{"formula": "Ba2V2Se2OF2", "sg": "I4/mmm, no. 139", "case": "under uniaxial strain of +1.5% in the [100] direction, other dimensions fixed", "xc": "DFT (PBEsol)", "remark": "not the ground state", "magnetization M [μB per atom]": 0.28}
{"formula": "Sb2CrO2Te3", "sg": "I4/mmm, no. 139", "xc": "HISS", "magnetization M [μB per atom]": 0.37}